DFT results

PET-MAD, on a structure that it relaxed and DFT didn't predicts that the (011) surface of RhSi (Pnma) has an adsorption energy of COOH by a learned potential, which relaxed the structure of -1.55 eV, an adsorption energy of HCOO by a learned potential, which relaxed the structure of -2.13 eV and an adsorption energy of COOH less that of HCOO by a learned potential, which relaxed the structure of 0.58 eV.